* AlIn2Sc2N5 (R3m), under an applied pressure of 8 GPa: DD-r²SCANH computed band gap 3.2 eV